Computed values

DFT-HSE06 run on Ta4Rh5, (100) film, about 8 Å thick ({110} on the underlying cubic axes), with Ru for the outermost Rh finished: mean density of states in a window of roughly ±0.2 eV centred on E_F = 0.563 states/eV per atom